{"formula": "LuYAl2O6", "sg": "R32", "case": "under biaxial strain of -1% in the (0001) plane", "xc": "DFT-PBE", "a-axis length [Å]": 5.227, "length of lattice vector c [Å]": 12.75, "mass density [g cm⁻³]": 6.836, "avg. NN distance rNN [Å]": 1.952, "smallest first-neighbour distance of lutetium [Å]": 2.171, "maximum first-shell Lu–neighbour separation r_max [Å]": 2.171}
{"formula": "MgNb3", "sg": "Pm-3n", "xc": "DFT-PBEsol", "a-axis length [Å]": 5.226, "mass density [g cm⁻³]": 7.051, "avg. NN distance rNN [Å]": 2.690, "smallest first-neighbour distance of niobium [Å]": 2.613, "maximum first-shell Nb–neighbour separation r_max [Å]": 3.200}